SevenNet-0 (machine-learned potential) predicts that scandium oxysulfide in P-3m1, No. 164 has a shear modulus (Hill average) of 59.93 GPa, a Young's modulus (Hill average) of 156.9 GPa, an elastic constant C11 of 214.7 GPa, an elastic constant C12 of 103.7 GPa, an elastic constant C13 of 90.89 GPa and an elastic constant C33 of 233.1 GPa.

EAM (force field) predicts that TiCu2 in P6/mmm, No. 191 has a shear modulus (Hill average) of 43.32 GPa, a Young's modulus (Hill average) of 114.0 GPa, an elastic constant C11 of 190.6 GPa, an elastic constant C12 of 78.91 GPa, an elastic constant C13 of 48.04 GPa and an elastic constant C33 of 200.4 GPa.

PET-OMat-S (machine-learned potential) predicts that Mg2Ni3PdAl2 in I4mm, No. 107 has a shear modulus (Hill average) of 43.90 GPa, a Young's modulus (Hill average) of 116.5 GPa, a highest zone-centre vibration of the computed cell of 343.7 cm⁻¹, an energy of mixing from MgNi2Al and MgPd2Al in the P4/mmm structure of 9.015 meV/atom, a Poisson's ratio (Hill average) of 0.327 and a longitudinal speed of sound in a polycrystal of 5.402 km/s.

PET-OMat-S (machine-learned potential) predicts that Mg2Hg2SeTe3 in P-4m2, No. 115 has a shear modulus (Hill average) of 11.16 GPa, a Young's modulus (Hill average) of 30.28 GPa, an elastic constant C11 of 55.33 GPa, an elastic constant C12 of 19.87 GPa, an elastic constant C13 of 30.71 GPa and an elastic constant C33 of 43.74 GPa.

MACE-MPA-0 (machine-learned potential) predicts that Ti6Au4InPb in I4/mmm, No. 139 has a shear modulus (Hill average) of 40.09 GPa, a Young's modulus (Hill average) of 107.3 GPa, a highest zone-centre vibration of the computed cell of 209.6 cm⁻¹, an energy of mixing from Ti3Au2In and Ti3Au2Pb in the P4/mmm structure of -0.032 meV/atom, a Poisson's ratio (Hill average) of 0.338 and a longitudinal speed of sound in a polycrystal of 3.923 km/s.

PET-MAD-S 1.6 (machine-learned potential) predicts that FrCdI3 in Pm-3m has a shear modulus (Hill average) of 11.21 GPa, a Young's modulus (Hill average) of 28.63 GPa, an elastic constant C11 of 39.98 GPa, an elastic constant C12 of 12.18 GPa, an elastic constant C44 of 9.70 GPa and a highest zone-centre vibration of the computed cell of 108.7 cm⁻¹.

PET-OMat-S (machine-learned potential) gives HfZr3O8 in P2/m, No. 10 a shear modulus (Hill average) of 88.18 GPa, a Young's modulus (Hill average) of 230.5 GPa, a Poisson's ratio (Hill average) of 0.307, a longitudinal speed of sound in a polycrystal of 7.156 km/s, a transverse speed of sound in a polycrystal of 3.777 km/s and an elastic Debye temperature of 534.8 K.

Stillinger-Weber (force field) gives Hg3SSe2 in Cc, No. 9 a shear modulus (Hill average) of 20.43 GPa, a Young's modulus (Hill average) of 54.72 GPa, a Poisson's ratio (Hill average) of 0.339, a longitudinal speed of sound in a polycrystal of 3.221 km/s, a transverse speed of sound in a polycrystal of 1.589 km/s and an elastic Debye temperature of 176.9 K.

PET-OMat-S (machine-learned potential) predicts that Ti3Fe6In2Ga in Immm, No. 71 has a shear modulus (Hill average) of 75.38 GPa, a Young's modulus (Hill average) of 189.8 GPa, a highest zone-centre vibration of the computed cell of 259.5 cm⁻¹, an energy of mixing from TiFe2In and TiFe2Ga in the Fm-3m structure of 9.682 meV/atom, a Poisson's ratio (Hill average) of 0.259 and a longitudinal speed of sound in a polycrystal of 5.401 km/s.

PET-MAD-S 1.6 (machine-learned potential) gives V2Al in I4/mmm a shear modulus (Hill average) of 69.08 GPa, a Young's modulus (Hill average) of 178.8 GPa, an elastic constant C11 of 213.7 GPa, an elastic constant C12 of 140.0 GPa, an elastic constant C13 of 98.69 GPa and an elastic constant C33 of 207.4 GPa.

PET-OMat-S (machine-learned potential) predicts that W2IrPt in Cmmm, No. 65 has a shear modulus (Hill average) of 160.7 GPa, a Young's modulus (Hill average) of 409.6 GPa, an energy relative to the Pmm2 structure of 43.88 meV/atom, a Poisson's ratio (Hill average) of 0.275, a longitudinal speed of sound in a polycrystal of 5.035 km/s and a transverse speed of sound in a polycrystal of 2.806 km/s.

DFT (LDA) predicts that α-magnesium sulfate has a shear modulus (Hill average) of 58.45 GPa, a Young's modulus (Hill average) of 142.4 GPa, a Poisson's ratio (Hill average) of 0.218, a longitudinal speed of sound in a polycrystal of 7.162 km/s and a transverse speed of sound in a polycrystal of 4.300 km/s.